First-principles data

When B substituting for C (next to 5 Al) in Al4Zr2C5 (R-3m) (1 in 15) is calculated with r2SCAN, the DOS within ~0.4 eV of EF is 0.203 states/eV per atom.